Calculated properties

We ran PET-OMAD-S (machine-learned potential) on SnZr4InN4 in Cm, #8 and found that its wavenumber of the lowest-lying optical phonon at the Brillouin zone centre (negative if imaginary) is 56.99 cm⁻¹.
When Cd3HgSe2Te2 in P3m1, #156 is calculated with GGA-PBEsol, the wavenumber of the lowest-lying optical phonon at the Brillouin zone centre (negative if imaginary) is 21.23 cm⁻¹.
We ran GGA-PBEsol on Pd12TiHf3 in P-3m1, #164 and found that its wavenumber of the lowest-lying optical phonon at the Brillouin zone centre (negative if imaginary) is 71.49 cm⁻¹.
When NiMg4STe4 in I-4, #82 is calculated with PET-OMat-S (machine-learned potential), the wavenumber of the lowest-lying optical phonon at the Brillouin zone centre (negative if imaginary) is 48.98 cm⁻¹.
When ZrSr2O2S2 in I4/mmm, #139 is calculated with SevenNet-0 (machine-learned potential), the wavenumber of the lowest-lying optical phonon at the Brillouin zone centre (negative if imaginary) is 76.81 cm⁻¹.
When CdMgBa2As4 in I-4m2, #119 is calculated with PET-MAD-S 1.6 (machine-learned potential), the wavenumber of the lowest-lying optical phonon at the Brillouin zone centre (negative if imaginary) is -227.0 cm⁻¹.
We ran PET-OMAD-S (machine-learned potential) on AlGaAsSb in P3m1, #156 and found that its wavenumber of the lowest-lying optical phonon at the Brillouin zone centre (negative if imaginary) is 49.49 cm⁻¹.
We ran GGA-PBEsol on Pu2Pt2Pb in P4/mbm and found that its wavenumber of the lowest-lying optical phonon at the Brillouin zone centre (negative if imaginary) is 51.98 cm⁻¹.
We ran GGA-PBEsol on Ca3SeO6 in R-3, #148 and found that its wavenumber of the lowest-lying optical phonon at the Brillouin zone centre (negative if imaginary) is 130.7 cm⁻¹.
We ran SevenNet-l3i5 (machine-learned potential) on Pb7S5Se2 in R-3m, #166 and found that its wavenumber of the lowest-lying optical phonon at the Brillouin zone centre (negative if imaginary) is 16.58 cm⁻¹.
We ran PET-MAD-S 1.6 (machine-learned potential) on Ti6InBi in Pm-3 and found that its wavenumber of the lowest-lying optical phonon at the Brillouin zone centre (negative if imaginary) is 76.81 cm⁻¹.
We ran GGA-PBEsol on W5Ti4Ta in P4/mmm, #123 and found that its wavenumber of the lowest-lying optical phonon at the Brillouin zone centre (negative if imaginary) is 35.70 cm⁻¹.